Calculated properties

According to DFT (r2SCAN), BiNiTe(11-20) surface in P3m1, no. 156 (thickness t = 12.0 Å) has a γ_surf of 0.64 J/m².

At the DFT (LDA) level, Rh substituting for Hf in HfO2 in P42/nmc (1 in 8) (remark: doubtful: it includes the strain energy of another functional's geometry) shows an energy of substitution of 10.24 eV.

At the PET-OMat-S+D3(BJ) (machine-learned potential) level, substitutional La on the Y site (9-fold site) in Y2I3 in C2/m, no. 12 (site fraction 1/12) shows an energy of substitution of 0.08 eV.

At the BEEF-vdW level, Sn6Fe4Mg(001) surface in I-42m, no. 121 (thickness t = 9.5 Å) shows a magnetic moment per atom of 0.80 μB per atom.

At the r2SCAN+rVV10 level, ordered Hf0.5Zr0.5NbSe3Te in Pm, no. 6 shows a mean separation ⟨d⟩ between hafnium and its 6 closest neighbors of 2.748 angstrom and a mean separation ⟨d⟩ between zirconium and its 6 closest neighbors of 2.684 angstrom.

According to DFT-PBEsol, substitutional Bi on the Te site in Sr2OTe in P4/nmm, no. 129 (site fraction 1/8) has a calculated widest band gap in the vicinity of the Fermi level of 1.247 eV and a calculated gap between the highest occupied and lowest unoccupied levels of 0.000 eV.

According to DFT-PBEsol, Pt3Mn2Ti(010) surface in Cmmm, no. 65 (thickness t = 5.9 Å) (remark: not the ground state) has a workfunction of 4.73 eV.

At the r2SCAN+SOC level, the (010) surface of In4Sn5 in C2/m (4.8 Å film) (remark: doubtful: it includes the strain energy of another functional's geometry) shows a γ_surf of 0.32 J/m².

At the DFT (r2SCAN) level, InBa2(010) surface in Pnma, no. 62 (thickness t = 8.8 Å) shows a workfunction of 2.64 eV.

According to rVV10, substitutional Cl on the S site (site 2 of 6) in W3NbS6Te2 in P3m1, no. 156 (site fraction 1/18) has an energy of substitution of 0.50 eV.

According to DFT-PBEsol, Ir2Sr2Si in C2/c, no. 15 has a density of states within about 0.2 eV of the Fermi energy of 0.359 states/eV per atom.

According to r2SCAN+D3(BJ)-ATM, the (001) surface of Nb4InTe4Se4 in F-43m (11.0 Å film) has a calculated bandgap energy of 0.00 eV.

At the DFT-PBEsol level, ordered Ge0.8Sn0.1Si0.1 in Cm, no. 8 shows a V/N of 23.5 Å³/atom.

At the sX-LDA level, Pb2SrF6(001) surface in Immm, no. 71 (thickness t = 18.6 Å) shows an ionization energy of 7.41 eV.

According to hybrid DFT (HSE06), the (110) surface of MnAgAl2 in P4/mmm (3.9 Å film) has a spin polarization around the Fermi energy of 25.35 % and a highest spin moment of any atom of 4.161 Bohr magnetons.

According to r2SCAN+SOC, the (110) surface of Mg2Rh3In in P4/mmm (4.4 Å film) has a γ_surf of 1.60 J/m².

At the WC level, AuAg3Pd4V4 in C2, no. 5 (remark: doubtful: the run may have ended in a false, metastable or unconverged electronic or spin state) shows a highest spin moment of any atom of 0.002 Bohr magnetons.

According to DFT (LDA), a neutral Mg vacancy in MgZr3 in Pmmn (32-atom cell, Mg-rich) (remark: doubtful: it includes the strain energy of another functional's geometry) has a formation energy E_f of 2.64 eV.

According to hybrid DFT (HSE06), the (010) surface of Ba2Se3 in P-1 (14.7 Å film) has a calculated minimum direct band gap of 2.573 eV.

At the rigid-ion Morse (force field) level, ordered Ba0.5Ca0.5O(010) surface in Pnma, no. 62 (thickness t = 9.2 Å) shows a γ_surf of 1.12 J/m².

At the r2SCAN+SOC level, the (100) surface of La5IrGa2 in Pbam (19.8 Å film) shows a workfunction of 2.44 eV.

According to hybrid DFT (HSE06), a neutral In vacancy (site 2 of 2) in Al5In2P4As3 in R3m, no. 160 (42-atom simulation cell) (remark: doubtful) has a total magnetic moment per cell of 0.500 Bohr magnetons and a highest spin moment of any atom of 0.456 Bohr magnetons.

According to DFT (LDA), a slab model of the (110) surface of Al5NiCo2Ir2 (~8 Å thick ({101} of the parent tetragonal lattice), outermost Al replaced by Pt) has a density of states within about 0.2 eV of the Fermi energy of 0.716 states/eV per atom, a spin polarization around the Fermi energy of -20.55 % and a highest spin moment of any atom of 1.062 Bohr magnetons.

At the DFT (r2SCAN) level, substitutional Cu on the Pt site in PtRuHfSi2 in I-4m2, no. 119 (site fraction 1/5) shows an energy of substitution of 1.52 eV.